Calculated properties

PBEsol run on NaCl-type YTe, r2SCAN-optimized geometry (remark: without dispersion, so weakly bound layers or chains may lie too far apart; the lattice has imaginary phonons at 295 K in one or more functionals) finished: average carrier speed at the Fermi level = 7.92 ×10⁵ m/s
r2SCAN + Boltzmann transport with a constant mean free path run on orthorhombic Mo2NiB2, crystal structure from r²SCAN, cell edges a, b, c in order of increasing length (remark: not checked against measurements) finished: transverse orbital magnetoresistance Δρ/ρ at Bλ = 100 T nm (averaged over three axes) = 2.7 %, transverse orbital magnetoresistance Δρ/ρ at Bλ = 1000 T nm (averaged over three axes) = 65 %, longitudinal orbital magnetoresistance Δρ/ρ at Bℓ = 100 T nm, averaged over three axes = 1.3 %, longitudinal orbital magnetoresistance Δρ/ρ at Bℓ = 1000 T nm, averaged over three axes = 24 %
scalar-relativistic r2SCAN run on isolated He⁰–Ta⁰ atom pair, lowest-energy electronic solution found finished: excitation energy from the lowest to the next electron configuration found at 0.1 Å = 0.97 eV, excitation energy from the lowest to the next electron configuration found at 0.3 Å = 0.76 eV, excitation energy from the lowest to the next electron configuration found at 0.35 Å = 0.45 eV, excitation energy from the lowest to the next electron configuration found at 0.4 Å = 0.12 eV, excitation energy from the lowest to the next electron configuration found at 0.45 Å = 0.20 eV, excitation energy from the lowest to the next electron configuration found at 0.5 Å = 0.46 eV
PBEsol on rescaled r2SCAN geometries run on Pt [Fm-3m], interstitial H (H_i), another low-energy configuration, H with 3 neighboring Pt, 1.71 Å from the closest Pt site of the perfect crystal (remark: not checked against measurements; run without spin, though r2SCAN would give the crystal moments) finished: relative energy E_rel with respect to the site most favoured by r2SCAN (H with 4 neighbouring Pt, no zero-point correction) = 0.00 eV
collision-limit rate theory on PBE0-D3(BJ)//ωB97X-D3(BJ) run on gas-phase protolysis Al(CH3CH(CH3)O)(CH3)2 + N2H4 → Al(NH2NH)(CH3)2 + CH3CH(CH3)OH (remark: the same calculation in ωB97M-V missed its lab check on rates; no saddle was found, and the real rate may be far lower) finished: upper bound on log10(k∞/cm³ molecule⁻¹ s⁻¹) at 100 °C = -15.5, upper bound on log10(k∞/cm³ molecule⁻¹ s⁻¹) at 200 °C = -14.0, upper bound on log10(k∞/cm³ molecule⁻¹ s⁻¹) at 300 °C = -13.1, upper bound on log10(k∞/cm³ molecule⁻¹ s⁻¹) at 400 °C = -12.3
r2SCAN on r2SCAN+rVV10 geometries run on clean C54-TiSi2(001), surface Ti atom (bonded to H and 7 Si, and to C and Al of the adsorbate; 0.1 Å above the adsorbate-free surface's top heavy atom) beside intact adsorbed AlMe2(OiPr), adsorbed at a surface density of 0.64 × 10¹⁴ per cm² (remark: the thin slab distorts; the surface is metastable, as it has a lower form; a bond of the surface opens) finished: Ti Bader charge (ground state) = 1.26 e, Bader charge of Ti with the core hole (hole charge included) = 0.86 e
dielectric-dependent range-separated hybrid r2SCAN run on B_S point defect in suspended monolayer 1T-SnS2 (remark: the same atoms are lower as another defect; one charge is never the lowest in HSE06 (negative U); such values missed their lab check) finished: (+/0) donor level above the valence band = 2.65 eV, (+/0) donor level below the conduction band = 0.93 eV, (+1/0) transition level referenced to vacuum = -5.37 eV, (0/-) acceptor level above the valence band = 1.50 eV, (0/-) acceptor level below the conduction band = 2.08 eV, (0/-1) transition level referenced to vacuum = -6.52 eV
PBEsol ΔSCF on r2SCAN+rVV10 geometries run on clean (-111) face of HfO2 in the monoclinic phase, Cl atom (in Cl4Si2; bonded to Si; one of 2 alike) of reacted Si2Cl6 (split into Cl4Si2 (on Hf and O) and 2 × Cl (on Hf)), adsorbed at a surface density of 0.76 × 10¹⁴ per cm² (remark: its lab check passed, but had no case like this; other products may be lower) finished: Cl 2p3/2 BE (vs. E_vac of the adsorbate-free surface, one-point calibration to experiment) = 205.52 eV
RPBE + defect scattering theory run on PtSi [Pnma], interstitial F (F_i) (remark: not checked against measurements; the crystal distorts easily, so it may depend on the cell; a host atom left its site as it relaxed) finished: Tr(Δρ0)/(3c) (c → 0) = 29.0 μΩ cm per at.%
rev-vdW-DF2 run on As in place of one Si atom 0.4 Å below the Si-terminated NbSi2(10-12) surface finished: As z-coordinate relative to the top atoms of the clean slab (positive towards vacuum) = -0.21 Å, distance of As from the ideal lattice position = 0.18 Å, shortest As–Si distance = 2.57 Å, shortest As–Nb distance = 2.71 Å, net charge on arsenic (Bader partitioning) = -0.64 e, maximum atomic displacement d_max in the host = 0.06 Å
RPBE on r2SCAN geometries run on SiC [F-43m], primary C recoil, PKA bonded to 4 Si, 184-atom supercell, T = 0 K, recoil about 3° off [-1-1-1] and 3° from the direction to a bonded neighbor, impact parameter 0.1 Å with the Si atom 1.9 Å ahead, single trajectory at a PKA energy of 46.9 eV (remark: not checked against measurements) finished: total formation energy of the relaxed residual defects = 14.06 eV
r2SCAN-D4/SMD//B3LYP-D4 run on HF + SiF(OH)2(OSiH3) → SiH3(OH) + SiF2(OH)2 (in water), purely implicit solvation in pure water, undissociated molecules at 1 M (remark: checked against only a few measurements; the continuum hydrates HF too weakly) finished: reaction free energy at 25 °C = -28.9 kJ mol⁻¹
r2SCAN run on amorphous InGaZnO_x (In/Ga/Zn molar ratio 1/2/1), Ga atom (bonded to 4 O at 1.83 to 1.91 Å) (the higher in coupling of 2 such), defect-free quenched configuration #3 (remark: such values missed their lab check; a learned potential made the glass) finished: gallium-71 quadrupolar coupling C_Q = 22.3 MHz, EFG tensor asymmetry = 0.23
r2SCAN+rVV10 run on bare Rh(111), C atom (in C4MoO4; bonded to O and Mo, and to 3 Rh of the surface) of reacted Mo(CO)6 (split into C4MoO4 (on Rh) and 2 × CO (on Rh)), coverage 1.01 per nm² (remark: other products may be lower) finished: C-O bond distance = 1.22 Å, C-Mo bond distance = 2.67 Å, shortest C–Rh bond length to the surface = 2.00 Å, C-Rh bond length to surface (max) = 2.10 Å, perpendicular height above the outermost heavy atom of the adsorbate-free substrate = 1.4 Å
r2SCAN+rVV10//rev-vdW-DF2 run on C overlayer of adatoms on Si-terminated CoSi2(111), surface cell area 1.12 nm² (remark: not checked against measurements; the surface itself rearranges; at best metastable in rev-vdW-DF2; may be far too high, as forms that rebuild the surface were set aside) finished: E_form per adsorbate (mean, 11.7 nm⁻², reference states CH4(g), H2(g)) = 2.67 eV
HSE06 run on bixbyite In2O3 [Ia-3], vanadium (V, which isn't a vacancy) on In's site, on the 24d site with 6 O neighbours at a mean 2.19 Å (remark: a further charge may be stable; this method missed its lab check) finished: upper limit of the stable charge-state range = 2 e, lowest stable defect charge state = 0.00 e